DFT results

According to HSE, an O vacancy near the interface of SiO2 on Si0.75Ge0.25(001) strained to Si (0.9 Å into the Si0.75Ge0.25 from interface 1, total charge 0, reaction: Si-Si + HCl → Si-Cl + H-Si) (remark: one path at one site in one model; not checked against measurements) has an energy of the initial state relative to the neutral site alone and HCl in the gas of 0.77 eV and an energy of the final state relative to the neutral site alone and HCl in the gas of -0.37 eV.